Simulation summary

* La2PdAl6 [P-3m1], (10-10) surface, 21.0 Å film: DFT-LDA density of states within about 0.2 eV of the Fermi level 0.599 states/eV per atom